Simulation summary

According to DFT-r2SCAN, triclinic Zr4TiZn7 in P-1, No. 2 has an average atomic basin volume of zirconium from Bader analysis of 17.2 Å³, an average atomic basin volume of titanium from Bader analysis of 13.9 Å³ and an average atomic basin volume of zinc from Bader analysis of 18.1 Å³. According to DFT-r2SCAN, YSc3As4 in Cmmm has an average atomic basin volume of yttrium from Bader analysis of 14.9 Å³, an average atomic basin volume of scandium from Bader analysis of 11.3 Å³ and an average atomic basin volume of arsenic from Bader analysis of 31.0 Å³. According to DFT-r2SCAN, orthorhombic TiOsSi in Ima2, No. 46 has an average atomic basin volume of titanium from Bader analysis of 9.4 Å³, an average atomic basin volume of osmium from Bader analysis of 20.0 Å³ and an average atomic basin volume of silicon from Bader analysis of 13.3 Å³. According to r²SCAN+rVV10, triclinic RbAg2TaBr8 in P-1, No. 2 has an average atomic basin volume of rubidium from Bader analysis of 29.9 Å³, an average atomic basin volume of silver from Bader analysis of 22.3 Å³, an average atomic basin volume of tantalum from Bader analysis of 12.2 Å³ and an average atomic basin volume of bromine from Bader analysis of 36.3 Å³. At the r²SCAN+rVV10 level, orthorhombic Tl3Se2S in Immm, No. 71 shows an average atomic basin volume of thallium from Bader analysis of 24.2 Å³, an average atomic basin volume of selenium from Bader analysis of 28.4 Å³ and an average atomic basin volume of sulfur from Bader analysis of 25.8 Å³. At the DFT-r2SCAN level, hexagonal YNiSn in P-62m, No. 189 shows an average atomic basin volume of yttrium from Bader analysis of 15.6 Å³, an average atomic basin volume of nickel from Bader analysis of 19.1 Å³ and an average atomic basin volume of tin from Bader analysis of 24.8 Å³. According to DFT-r2SCAN, tetragonal Ni4RhZn5 in P4/mmm, No. 123 has an average atomic basin volume of nickel from Bader analysis of 12.1 Å³, an average atomic basin volume of rhodium from Bader analysis of 15.9 Å³ and an average atomic basin volume of zinc from Bader analysis of 11.0 Å³. At the DFT-r2SCAN level, orthorhombic Y2Au5Al3 in Cmc2_1, No. 36 shows an average atomic basin volume of yttrium from Bader analysis of 15.1 Å³, an average atomic basin volume of gold from Bader analysis of 27.2 Å³ and an average atomic basin volume of aluminum from Bader analysis of 8.6 Å³. According to r²SCAN+U+rVV10, monoclinic RbMgVI6 in C2, No. 5 has an average atomic basin volume of rubidium from Bader analysis of 30.4 Å³, an average atomic basin volume of magnesium from Bader analysis of 6.4 Å³, an average atomic basin volume of vanadium from Bader analysis of 11.8 Å³ and an average atomic basin volume of iodine from Bader analysis of 51.0 Å³. At the r²SCAN+rVV10 level, monoclinic C7H5FO2 in P2_1/c, No. 14 shows an average atomic basin volume of carbon from Bader analysis of 9.5 Å³, an average atomic basin volume of hydrogen from Bader analysis of 5.2 Å³, an average atomic basin volume of oxygen from Bader analysis of 16.5 Å³ and an average atomic basin volume of fluorine from Bader analysis of 15.6 Å³. According to DFT-r2SCAN, hexagonal LaPtCu in P6_3/mmc, No. 194 has an average atomic basin volume of lanthanum from Bader analysis of 21.1 Å³, an average atomic basin volume of platinum from Bader analysis of 27.1 Å³ and an average atomic basin volume of copper from Bader analysis of 16.4 Å³. At the DFT-r2SCAN level, hexagonal Ni3RuIr3 in P6_3/m, No. 176 shows an average atomic basin volume of nickel from Bader analysis of 10.2 Å³, an average atomic basin volume of ruthenium from Bader analysis of 12.5 Å³ and an average atomic basin volume of iridium from Bader analysis of 15.2 Å³. According to DFT-r2SCAN, trigonal Ba7Cu3H17 in P31c, No. 159 has an average atomic basin volume of barium from Bader analysis of 28.3 Å³, an average atomic basin volume of copper from Bader analysis of 16.0 Å³ and an average atomic basin volume of hydrogen from Bader analysis of 11.8 Å³. At the DFT-r2SCAN level, triclinic Eu2VO4(CO3) in P-1, No. 2 shows an average atomic basin volume of europium from Bader analysis of 16.2 Å³, an average atomic basin volume of vanadium from Bader analysis of 7.5 Å³, an average atomic basin volume of carbon from Bader analysis of 2.8 Å³ and an average atomic basin volume of oxygen from Bader analysis of 14.1 Å³. At the DFT-r2SCAN level, monoclinic Ag5Zn6Al in C2/m, No. 12 shows an average atomic basin volume of silver from Bader analysis of 17.6 Å³, an average atomic basin volume of zinc from Bader analysis of 14.5 Å³ and an average atomic basin volume of aluminum from Bader analysis of 11.6 Å³. At the r²SCAN+U level, orthorhombic CuCd(AsO4)(OH) in Pnma, No. 62 shows an average atomic basin volume of copper from Bader analysis of 8.9 Å³, an average atomic basin volume of cadmium from Bader analysis of 14.6 Å³, an average atomic basin volume of hydrogen from Bader analysis of 1.3 Å³, an average atomic basin volume of arsenic from Bader analysis of 7.8 Å³ and an average atomic basin volume of oxygen from Bader analysis of 13.2 Å³. At the r²SCAN+rVV10 level, monoclinic Sn5TeS4 in C2/m, No. 12 shows an average atomic basin volume of tin from Bader analysis of 22.9 Å³, an average atomic basin volume of tellurium from Bader analysis of 35.5 Å³ and an average atomic basin volume of sulfur from Bader analysis of 26.5 Å³. At the DFT-r2SCAN level, orthorhombic LaPd4As2 in Cmmm, No. 65 shows an average atomic basin volume of lanthanum from Bader analysis of 21.1 Å³, an average atomic basin volume of palladium from Bader analysis of 17.8 Å³ and an average atomic basin volume of arsenic from Bader analysis of 18.0 Å³. At the r²SCAN+U+rVV10 level, MnZrF6 in C2/m shows an average atomic basin volume of manganese from Bader analysis of 10.4 Å³, an average atomic basin volume of zirconium from Bader analysis of 9.9 Å³ and an average atomic basin volume of fluorine from Bader analysis of 15.0 Å³. At the DFT-r2SCAN level, tetragonal CaCm2S4 in I-42d, No. 122 shows an average atomic basin volume of calcium from Bader analysis of 13.0 Å³, a mean Bader volume per curium atom of 18.8 Å³ and an average atomic basin volume of sulfur from Bader analysis of 25.7 Å³. At the r²SCAN+U level, tetragonal LiCdMnCl6 in P4_2nm, No. 102 shows an average atomic basin volume of lithium from Bader analysis of 3.7 Å³, an average atomic basin volume of cadmium from Bader analysis of 16.3 Å³, an average atomic basin volume of manganese from Bader analysis of 9.7 Å³ and an average atomic basin volume of chlorine from Bader analysis of 30.0 Å³. At the DFT-r2SCAN level, hexagonal CaAuSb in P6_3/mmc, No. 194 shows an average atomic basin volume of calcium from Bader analysis of 14.7 Å³, an average atomic basin volume of gold from Bader analysis of 29.4 Å³ and an average atomic basin volume of antimony from Bader analysis of 32.7 Å³. At the DFT-r2SCAN level, SrNi2Ga2 in I4/mmm shows an average atomic basin volume of strontium from Bader analysis of 18.4 Å³, an average atomic basin volume of nickel from Bader analysis of 16.5 Å³ and an average atomic basin volume of gallium from Bader analysis of 19.7 Å³. At the DFT-r2SCAN level, monoclinic Ga3AlN4 in Pm, No. 6 shows an average atomic basin volume of gallium from Bader analysis of 9.1 Å³, an average atomic basin volume of aluminum from Bader analysis of 3.9 Å³ and an average atomic basin volume of nitrogen from Bader analysis of 14.4 Å³. At the DFT-r2SCAN level, monoclinic La2CuIn2 in C2/m, No. 12 shows an average atomic basin volume of lanthanum from Bader analysis of 26.2 Å³, an average atomic basin volume of copper from Bader analysis of 21.6 Å³ and an average atomic basin volume of indium from Bader analysis of 32.1 Å³. According to r²SCAN+rVV10, monoclinic C17H15N2O2 in Cc, No. 9 has an average atomic basin volume of carbon from Bader analysis of 10.4 Å³, an average atomic basin volume of hydrogen from Bader analysis of 5.9 Å³, an average atomic basin volume of oxygen from Bader analysis of 15.3 Å³ and an average atomic basin volume of nitrogen from Bader analysis of 10.2 Å³. At the DFT-r2SCAN level, monoclinic Mg4Zn3Sb2O12 in C2/c, No. 15 shows an average atomic basin volume of magnesium from Bader analysis of 4.5 Å³, an average atomic basin volume of zinc from Bader analysis of 11.1 Å³, an average atomic basin volume of antimony from Bader analysis of 9.0 Å³ and an average atomic basin volume of oxygen from Bader analysis of 13.7 Å³. At the r²SCAN+rVV10 level, orthorhombic SrSnOTe in Pbcm, No. 57 shows an average atomic basin volume of strontium from Bader analysis of 19.9 Å³, an average atomic basin volume of tin from Bader analysis of 25.9 Å³, an average atomic basin volume of oxygen from Bader analysis of 16.1 Å³ and an average atomic basin volume of tellurium from Bader analysis of 48.4 Å³. At the DFT-r2SCAN level, Zr2Se3 in C2/m shows an average atomic basin volume of zirconium from Bader analysis of 14.2 Å³ and an average atomic basin volume of selenium from Bader analysis of 29.3 Å³. According to DFT-r2SCAN, monoclinic KNdP4O12 in P2_1, No. 4 has an average atomic basin volume of potassium from Bader analysis of 20.1 Å³, an average atomic basin volume of neodymium from Bader analysis of 16.0 Å³, an average atomic basin volume of phosphorus from Bader analysis of 2.9 Å³ and an average atomic basin volume of oxygen from Bader analysis of 16.5 Å³. At the DFT-r2SCAN level, KZn(BH4)3 in R3 shows an average atomic basin volume of potassium from Bader analysis of 22.5 Å³, an average atomic basin volume of zinc from Bader analysis of 12.7 Å³, an average atomic basin volume of boron from Bader analysis of 4.0 Å³ and an average atomic basin volume of hydrogen from Bader analysis of 11.2 Å³. According to DFT-r2SCAN, trigonal Fe7Al2 in P-3m1, No. 164 has an average atomic basin volume of iron from Bader analysis of 13.4 Å³ and an average atomic basin volume of aluminum from Bader analysis of 7.5 Å³.